Simulation summary

When the N-N pair (N_O–N_O) in A-type lanthana (spin-1/2 complex with charge -1 and roughly Cs symmetry, on one O site with 6 bonds to La averaging 2.73 Å and another with 4 averaging 2.39 Å) is calculated with DFT-HSE06 (remark: this charge is never the stable one), the combined contribution of all lanthanum atoms to the net spin magnetisation is 0.04 electrons, the combined contribution of all nitrogen atoms to the net spin magnetisation is 0.92 electrons and the combined contribution of all oxygen atoms to the net spin magnetisation is 0.05 electrons.